Computed values

## tetragonal ordered In0.5Al0.5P (P-4m2, No. 115), Ag_In defect
r2SCAN results
closest silver–phosphorus distance, charge state 0: 2.49 Å
off-centre displacement of the Ag atom at charge 0: 0.01 Å
closest silver–phosphorus distance, charge state -1: 2.48 Å
off-centre displacement of the Ag atom at charge -1: 0.02 Å
closest silver–phosphorus distance, charge state -2: 2.48 Å
off-centre displacement of the Ag atom at charge -2: 0.01 Å

## cubic ordered In0.25Al0.75P (P-43m, No. 215), Ag_In defect, an ordered alloy
r2SCAN results
remark: this charge state isn't settled
closest silver–phosphorus distance, charge state +1: 2.49 Å
off-centre displacement of the Ag atom at charge +1: 0.01 Å
closest silver–phosphorus distance, charge state 0: 2.45 Å
off-centre displacement of the Ag atom at charge 0: 0.08 Å